Q: What does r2SCAN meta-GGA give for a Zn atom (with a share of the trapped electrons; neighbours O at 1.91, 2.04 and 2.12 Å; nearest metal In at 2.48 Å; 2.24 Å from the defect) at interstitial H (charge -1; as a hydroxyl; nearest metals Zn at 2.2 Å, Zn at 2.4 Å, In at 2.8 Å, Ga at 2.9 Å and Zn at 3.1 Å) in glassy InGaZnO<sub>4</sub> (remark: a learned potential made the glass; metals trap two of the electrons, and in HSE06 such forms are almost never as stable as charge +1; includes a lasting rearrangement of the glass)?
A: The gain of s electrons in the atom's sphere (relative to the same atom without the defect) is 0.08.